At the PBEsol on HSE06 geometries level, a lithium-on-gallium substitution (Li_Ga) in wurtzite gallium nitride (P6₃mc, no. 186) (charge 0, spin 1, about Cs symmetry, nucleus: Ga with 4 N at 1.91 to 1.96 Å, 3.84 Å from the atom with the most spin, mean of 2 alike) (remark: the isotropic part lacks core polarization) shows an isotropic hyperfine parameter a(⁶⁹Ga) of -10.8 MHz and a b(⁶⁹Ga) (axial hf term, A∥ = a + 2b) of 1.25 MHz.